First-principles data

compound; symmetry; theory; result
langasite-type Ca3Ga3TaSi2O14; -; r2SCAN meta-GGA; "unsigned quadrupole coupling constant (QCC) of Ga 20.7 MHz; highest-frequency Ga NQR line 10.4 MHz; Ta-site V_zz -12.6 ×10²¹ V/m²; η_Q(Ta) 0.00; unsigned quadrupole coupling constant (QCC) of Ta 966 MHz; highest-frequency Ta NQR line 207 MHz"
C28H28CoN2O6; No. 2; r2SCAN+rVV10 shifted to the HSE06 gap; "refractive index n at 28° from [010] (λ = 589 nm) 1.59; refractive index (589 nm, nearly ⊥ bc plane) 1.90; principal index of refraction at λ = 589 nm with vibration direction 20° from c 2.09"
Fr2BrCl7; No. 139; r2SCAN+rVV10; "n(Br 4p) per atom summed over filled states 4.3; n(Cl 3p) per atom summed over filled states 5.3; Cl 3p-band center vs. VBM (occupied states) -1.79 eV"
ScTaAl; P4/nmm; r2SCAN meta-GGA; "volume-normalized absorption cross section of a small nanosphere in water (400–700 nm) 19 μm²/μm³; volume-normalized absorption cross section of a small nanosphere in water (700–1350 nm) 5.0 μm²/μm³"